We ran PET-OMat-S+D3(BJ) (machine-learned potential) on a 2D form of δ-gallium(II) selenide (number of layers: 3) and found that its cleavage energy is 0.30 J/m2.